{"compound": "pristine rhodium (111) substrate", "system": "surface Rh atom (bonded to 9 Rh, and to 2 C of the adsorbate; 0.2 Å above the adsorbate-free surface's top heavy atom; one of 2 alike) beside reacted dicobalt hexacarbonyl tert-butylacetylene (split into C10H10Co2O4 (on Rh) and 2 × CO (on Rh)), adsorption density 1.01 nm⁻²", "method": "RPBE ΔSCF on r2SCAN+rVV10 geometries", "remark": "its lab check passed, but had no case like this; other products may be lower", "BE(Rh 3d5/2) relative to the Fermi edge with single-line experimental calibration [eV]": 307.01, "Rh 3d5/2 core-level shift with respect to the substrate line [eV]": -0.21}